Computed values

crystal  functional  elastic stiffness coefficient c44 [GPa]  Poisson's ratio (Voigt–Reuss–Hill average)  polycrystalline longitudinal elastic wave velocity vl [km/s]  polycrystalline transverse sound velocity [km/s]  Debye temperature ΘD from the average sound velocity [K]
CsCl-type LiTl  GGA-PBEsol  27.42  0.259  2.562  1.461  178.2